Calculated properties

the RPA on a second structure type (on r2SCAN's orbitals) gives Al₂SiTe in No. 122 a relative energy of the α-NaFeO₂ structure type in the random-phase approximation of 254 meV per atom and a magnitude of the RPA total-energy difference relative to the α-NaFeO₂-type phase of 254 meV per atom.